Sn4Cu in P4/nbm / LDA / bulk modulus: 47 GPa
Mo2Nb3HfN6 in P3m1, nitrogen-site oxygen (site 5 of 6), x_O = 16.7% / PBEsol / density of states within about 0.4 eV of the Fermi level: 0.407 states/eV per atom
ScIBr in P21/m, bromine-site selenium, site fraction 1/8 / MS-PBEl (remark: doubtful: it includes the strain energy of another functional's geometry) / substitution energy: -0.86 eV
Al4Ga4ON7 in Cm, distant dopant pair / SCAN+rVV10 (remark: doubtful: it includes the strain energy of another functional's geometry) / interaction energy of the pair (negative for attraction): 0.239 eV
Al2Pd, film with its surfaces parallel to the (110) planes, approx. thickness 15 Å, Cd instead of the outermost Al / PBEsol / mean distance to the nearest neighbour: 2.533 Å / height between the outermost atoms: 13.14 Å / distance from a replaced site to the nearest atom of the rest of the film: 2.637 Å
Hf2Si in I4/mcm, (100) slab, slab thickness = 13.0 Å / PBEsol / surface energy: 2.82 J/m²
Hf5Te4 in I4/m, hafnium-site platinum (12-fold site), x_Pt = 4% / r2SCAN-L / density of states within about 0.4 eV of the Fermi level: 0.576 states/eV per atom
B2 RhMn, neutral vacancy on the rhodium sublattice, 32-atom host supercell, Mn-rich regime / PET-OMat-S (machine-learned potential) / formation energy: 1.50 eV
InTa4C2As in P-6m2, arsenic-site antimony, site fraction 1/4 / r2SCAN / substitution energy: 1.88 eV
Y2AgSn in P4/mmm / HSE06 / density of states within about 0.4 eV of the Fermi level: 0.610 states/eV per atom
Ni2LaPN in Cmcm / PBEsol / volume: 13.4 Å³ per atom
Sc5SiSe4 in I4/m, (100) surface, 12.8 Å film / r2SCAN / work function: 3.00 eV
davemaoite (CaSiO3) in Pm-3m, silicon-site iridium, site fraction 1/7 / PBEsol / substitution energy: 8.06 eV
Zn6W in Fm-3m / LDA (remark: doubtful) / density of states within about 0.4 eV of the Fermi level: 0.572 states/eV per atom
ZnKP in P63/mmc, (11-20) slab, slab thickness = 4.0 Å / rVV10 / electron affinity: 2.08 eV
CuPt2 in P63/mmc, (0001) slab, slab thickness = 19.7 Å / SCAN+rVV10 (remark: doubtful) / density of states within about 0.2 eV of the Fermi level: 0.956 states/eV per atom
NaCsPo in P4/nmm, (100) slab, slab thickness = 13.4 Å / HSE06 / surface energy: 0.25 J/m²
Ti2WNbO8 in Cmm2, neutral vacancy on the oxygen sublattice (site 4 of 4), cell size N_atoms = 24 / PBEsol / density of states within about 0.4 eV of the Fermi level: 0.406 states/eV per atom
InRh2Ta2, film with its surfaces parallel to the (001) planes, ~8 Å thick, indexed on the ordered crystal's axes, outermost Ta replaced by Mo / HSE06 / calculated band gap: 0.00 eV
InNaK2P2 in C2/c, neutral vacancy on the potassium sublattice, cell size N_atoms = 24 / HSEsol (remark: doubtful) / net spin moment of the cell: 0.000 μB / largest spin moment on one atom: 0.045 μB
Ge3Sn2SiN8 in Pm, tin-site bismuth (site 1 of 2), site fraction 1/4 / vdW-DF-C09 (remark: doubtful: the moment doesn't fit the electron count, so bands are partly filled on this k-mesh) / calculated widest gap near the Fermi level: 0.597 eV / calculated gap between filled and empty levels: 0.000 eV
Li2RuZr3 in P4/mmm / r2SCAN / bulk modulus: 81 GPa
PdCo3 in I4/mmm, (100) slab, slab thickness = 7.2 Å / TM / magnetic moment: 1.50 μB per atom
Sr2TiSnO6 in Fm-3m / mBEEF / volume: 12.8 Å³ per atom